Computed values

Task: estimate the r2SCAN result for PbZrTiSnO6 (R3m).
Answer: shear modulus 42 GPa and Young's modulus 114 GPa

Task: estimate the r2SCAN+rVV10 result for the (211) facet of AgGaGeSiP4 (I-4) (remark: may be polar).
Answer: E_surf 1.1 J m⁻²

Q: What does HSE06 give for Ge2Si (Cmc21)?
A: The calculated electronic band gap is 0.8 eV.

Q: What does the bands' velocities (r2SCAN, with PBEsol's spin-orbit correction) give for PdPt2Be6 (C222) (spin-orbit: if heavy)?
A: The plasma frequency ωp (r²SCAN, with any spin-orbit correction) is 4.37 eV.

Q: What does HSE06 give for ordered Zr0.25Ti0.75O2 (P2)?
A: The formation enthalpy is -3.3 eV/atom.

Task: estimate the r2SCAN result for CdBi2O (Pmna).
Answer: atomic volume 24 Å³ per atom

Task: estimate the r2SCAN result for Al3Ge2Sb3 (R3m).
Answer: bulk elastic modulus 57 GPa

Q: What does Boltzmann equation in PET-MAD, on a structure that the potential relaxed and DFT didn't, with K's mass set to 23 give for KAgAl2O4 (P-3m1) (temperature: 300, mass of: K, mass: 23.0)?
A: The average lattice thermal conductivity at 300 K from the Boltzmann transport equation (machine-learned potential, mass of one element changed) is 22.72 W m⁻¹ K⁻¹, the lattice thermal conductivity along the most conductive direction at 300 K from the Boltzmann transport equation (machine-learned potential, atomic mass of one element changed) is 28.81 W m⁻¹ K⁻¹, the phonon thermal conductivity κph in the lowest-κ direction at 300 K, from the Boltzmann equation with an ML potential and a modified mass for one element is 10.55 W m⁻¹ K⁻¹, the κL,max/κL,min at 300 K with the mass of one element altered (MLIP, BTE) is 2.73, the average isotopically pure lattice thermal conductivity at 300 K (BTE, machine-learning potential, atomic mass of one element changed) is 23.37 W m⁻¹ K⁻¹ and the mean relative phonon linewidth at 300 K (BTE, machine-learning potential, one element's mass changed) is 1.11 %.

Task: estimate the r2SCAN result for the (21-34) facet of Y3ScO6 (R-3).
Answer: ionization potential 4.8 eV

Q: What does perturbation theory (r2SCAN) give for beta-platinous iodide (P21/c)?
A: The AMSET input high-frequency relative permittivity is 7.4.

Task: estimate the HSE06 with spin-orbit coupling result for GaGeSe (P63mc).
Answer: calculated electronic band gap 1.0 eV

Q: What does PBEsol give for ThZrRu2 (Fm-3m)?
A: The mass density is 11.40 g/cm3, the formation energy with respect to competing phases is 201 meV per atom and the DOS at EF is 0.67 per eV per atom.

Task: estimate the Ziman's formula (on r2SCAN's electron-phonon coupling, with PBEsol's spin-orbit correction) result for Sc8Sb7Te (Fm-3m) (spin-orbit: if heavy).
Answer: temperature coefficient of the phonon-limited resistivity at 300 K (r2SCAN, with any spin-orbit correction) 0.372 % per K

Task: estimate the r2SCAN+rVV10 result for the (01-12) facet of ZnGe2Se (R3m) (remark: may be polar).
Answer: E_surf 0.9 J m⁻²

Q: What does HSE06 give for CdCN2 (P63/mmc)?
A: The calculated direct gap Eg^dir is 3.52 eV and the calculated Eg^SOC is 3.50 eV.

Task: estimate the HSE06 result for YMoB4 (Pbam).
Answer: formation enthalpy -0.7 eV/atom

Task: estimate the r2SCAN+rVV10 result for the (130) facet of orthorhombic gallium sesquiselenide.
Answer: E_surf 0.5 J m⁻²

Q: What does r2SCAN give for the (331) facet of fluorite-type platinum dialuminide (Fm-3m)?
A: The work function φ is 4.5 eV.

Q: What does Boltzmann equation in PET-MAD, on a structure that the potential relaxed and DFT didn't give for YRhO3 (Cmcm) (temperature: 300)?
A: The wave-like tunneling fraction of κL at 300 K from the Boltzmann transport equation with a machine learning potential is 1.28 %, the Γ_4ph/Γ_total of heat-carrying modes (300 K, BTE, ML potential) is 3.6 %, the cutoff MFP giving half of the total lattice thermal conductivity at 300 K by the BTE with a machine-learned force field is 42.8 nm, the lattice thermal conductivity along the a axis at 300 K from the Boltzmann transport equation with a machine learning interatomic potential is 31.15 W m⁻¹ K⁻¹, the BTE-calculated LTC along the b axis at 300 K using a machine-learning force field (MLFF) is 17.33 W m⁻¹ K⁻¹ and the c-axis κ_lat at 300 K from Boltzmann transport with a machine-learned force field is 23.71 W m⁻¹ K⁻¹.

Task: estimate the r2SCAN result for NaLa8LuSi6O26 (P3).
Answer: formation enthalpy -3.5 eV/atom

Q: What does r2SCAN give for the (110) facet of In8Hf2O15 (C2/c)?
A: The work function φ is 4.8 eV.

Task: estimate the r2SCAN result for Sc3O2N (P-3m1).
Answer: mass density 4.50 g/cm3, formation energy with respect to competing phases 37 meV per atom, E_coh 6.64 eV/atom and DOS at EF 0.32 per eV per atom

Task: estimate the r2SCAN+rVV10 result for Ag5Cd4Ga9Te20 (R3).
Answer: formation enthalpy -0.3 eV/atom

Task: estimate the r2SCAN+rVV10 result for BAsO3 (R3).
Answer: atomic volume 13 Å³ per atom